Calculated properties

| Formula | Case | Functional | Remark | Result |
|---|---|---|---|---|
| adsorbate-free InN(10-10) | reaction GaCl3(g) → GaCl2* + Cl* (dissociative adsorption; GaCl2 goes to the In atom and Cl to the N atom) at two top atoms that face each other across a trough (bare In and bare N), slab model with a 1.61 nm² lateral cell | r2SCAN+rVV10 | a carrier lies partly on the slab's underside | Bader charge of the reacting In atom at the transition state 1.51 e; Bader charge of the reacting N atom at the transition state -1.06 e; Bader charge of the reacting Ga atom at the transition state 1.54 e; Bader charge of the reacting Cl atom at the transition state -0.23 e |
| SiCl4 on Si-terminated Mo3Si(110) with 17.7 Mo atoms per nm² preadsorbed | slab area 1.35 × 10⁻¹⁴ cm² per cell | optB88-vdW//rev-vdW-DF2 | the same calculation in rev-vdW-DF2 missed its lab check on clean surfaces; an adsorbed state may be short-lived; it may split as it lands; it binds differently on the clean surface | change in adsorption energy from the clean surface (positive if weaker) -0.31 eV |
| transition state of the gas-phase protolysis MoH2(EtCp)2 + N2H4 → MoH(NH2NH)(EtCp)2 + H2 | singlet pathway | ωB97X-D3(BJ) | - | Mo-H distance (breaking bond) 2.44 Å; Mo-H Mayer bond order (breaking bond) 0.70; H-N distance (breaking bond) 1.05 Å; H-N Mayer bond order (breaking bond) 0.83; Mo-N distance (forming bond) 2.21 Å; Mo-N Mayer bond order (forming bond) 0.51 |
| interstitial hydrogen near the interface between amorphous La2O3 and the underlying amorphous SiO2 | 4.0 Å from interface 1 in a-La2O3, bonded to 1 O for q = +2 and to 2 La for q = -1 | HSE | one site in one model; a metastable level; the H stays a proton, with its electrons on the stack's own atoms; a charge may be bound only by the small cell; its depth differs with its charge; this method missed its lab check | transition level above valence band of amorphous La2O3 (0/-1) 2.34 eV; transition level below conduction band of amorphous La2O3 (0/-1) 2.39 eV; transition level above valence band of amorphous SiO2 (0/-1) 4.46 eV; transition level below conduction band of amorphous SiO2 (0/-1) 3.01 eV |
| zircon (ZrSiO4) | oxygen–silicon divacancy, charge -1, spin 1/2, about C1 symmetry, nucleus: Si with 4 O at 1.62 to 1.63 Å, 5.49 Å from the atom with the most spin | PBEsol on HSE06 geometries | this charge is never the stable one | net spin on the atom (in its Voronoi cell) 0.001 electrons |
| aqueous cleavage of the Si-O bond of Si(OH)-O at a corner of the cage Si4O6, whose other corners bear H (a cluster model of SiO2) by water (helped by H3PO4) | 3 additional explicit H₂O, etchant at 1 mol L⁻¹, associative reaction path | r2SCAN-D4/SMD//B3LYP-D4 | this method missed its lab check | Gibbs energy of the reactant complex relative to the separated reactants (25 °C) 13.9 kJ/mol; Gibbs energy of the first transition state relative to the separated reactants (Si-O forms, 25 °C) 45.4 kJ/mol; Gibbs energy of the intermediate relative to the separated reactants (adduct, 25 °C) 39.8 kJ/mol; Gibbs energy of the second transition state relative to the separated reactants (Si-O breaks and 2 H transfers, 25 °C) 53.0 kJ/mol; Gibbs energy of the product complex relative to the separated reactants (25 °C) -46.6 kJ/mol |
| the aqueous cleavage of the Si-O bond of SiF3-OSi(OH)3 (a cluster model of SiO2) by F⁻ | 4 further explicit waters, etchant at 1 mol/L, associative path | LC-ωPBE-D3(BJ)/SMD//B3LYP-D4 | this method missed its lab check; the change with temperature is unreliable | log10 of the Eyring rate per bond in s⁻¹ (80 °C, 1 mol/L of etchant) 7.1 |
| a-In-Zn-O (cation ratio In:Zn = 1:3) | Zn atom (bonded to 4 O at 1.98 to 2.05 Å) (the higher in coupling of 2 such), defect-free quenched configuration #7 | HSE06 on r2SCAN geometries | such values missed their lab check; a learned potential made the glass | quadrupole coupling C_Q of ⁶⁷Zn 29.4 MHz |
| F diffusion along the coincidence interface of Ru(0001) with Si-terminated 3C-SiC(111) | 4:3 coincidence cell, rotation angle 30°, SiC strained by 1.4% and 1.4% | GGA-PBEsol | the same calculation in r2SCAN missed its lab check; an idealized interface; not relaxed in its magnetic state | energy of the pair of substitutional F and a vacancy on Ru sites above the most stable state of F there 0.93 eV |
| GaN(10-10) (clean surface) | N atom (bonded to N, and to N of the surface) of intact adsorbed N2O, at a coverage of 1.01/nm² | r2SCAN ΔSCF on r2SCAN+rVV10 geometries | not checked against measurements | core-level N 1s binding-energy shift (relative to N bonded to N in gaseous N2O) -3.81 eV; initial-state part of the N 1s shift (relative to N bonded to N in gaseous N2O) -0.69 eV; final-state (screening) part of the N 1s shift (relative to N bonded to N in gaseous N2O) -3.12 eV |
| a-In-Zn-O (cation ratio In:Zn = 5:1) | In atom (bonded to 5 O at 2.05 to 2.29 Å), defect-free quenched configuration #3 | HSE06 on r2SCAN geometries | such values missed their lab check, which had only other elements; a learned potential made the glass | quadrupole coupling C_Q of ¹¹⁵In -173 MHz |
| O3 adsorbed on As-S dimer-terminated GaAs(100)-(2×2) | undissociated, 0.78 molecules/nm² | r2SCAN+rVV10 | at best metastable, as a reacted form is lower in r2SCAN+rVV10 | net Bader charge on the adsorbate -1.20 e; vacuum level shift on adsorption 0.49 eV |